Simulation summary

rhombohedral ordered Hg$_{0.4}$Zn$_{0.6}$Se$_{0.4}$Te$_{0.6}$ (11-20) surface (space group R3m), 4.3 Å thick film
functional: r²SCAN
theoretical energy gap: 2.00 eV

tetragonal IrRhCoAl$_{3}$ (110) surface (space group P4mm), 6.2 Å thick film
functional: LDA
remark: doubtful
electron work function: 5.01 eV

tetragonal ScCoBN (100) surface (space group P4/nmm), 4.9 Å thick film
functional: r²SCAN
density of states N(E) averaged over approximately E$_{F}$ ± 0.2 eV: 0.568 states/eV per atom

tetragonal Nb$_{4}$O$_{5}$ (space group P4$_{2}$/nmc), Zr dopant on a Nb site (ZrNb), site fraction 1/16
functional: r²SCAN
density of states N(E) averaged over approximately E$_{F}$ ± 0.4 eV: 0.290 states/eV per atom

trigonal Sc$_{3}$Ir$_{2}$Co (space group P-3m1), Zr dopant on a Sc site (ZrSc) (next to 1 Co and 7 Ir), with 16.7% zirconium
functional: PBEsol+DMFT
long-time d-shell moment in the paramagnet (maximum over sites): 0.565 Bohr magnetons
maximum short-time (τ = 0) d-shell moment: 1.481 Bohr magnetons

tetragonal NpIr$_{2}$Si$_{2}$ (100) surface (space group P4/nmm), 8.2 Å thick film
functional: PBEsol
remark: not the ground state
magnetic moment per atom: 0.76 μB/atom

orthorhombic K$_{2}$LiSb (space group Cmcm)
functional: HSE06
atomic volume: 35.7 Å^3/atom

ScTaO4 (space group Pmn21)
functional: sX-LDA
theoretical minimum vertical band gap: 5.610 eV